InGaN2 (P-4m2), -1% biaxial strain in the (100) plane
functional: PBEsol
volume per atom: 13.2 Å³/atom

Br5ClRb2Zr (I4mm, tetragonal)
functional: PET-MAD-S 1.6 (machine-learned potential)
volume per atom: 33.7 Å³/atom

AlInNSb (P2221, orthorhombic)
functional: r2SCAN
remark: doubtful: it relaxed to a cell whose proportions differ from the given one's by over 8%
volume per atom: 20.8 Å³/atom

Ni2Pt2Ti (C2/m, monoclinic)
functional: SevenNet-l3i5 (machine-learned potential)
volume per atom: 13.7 Å³/atom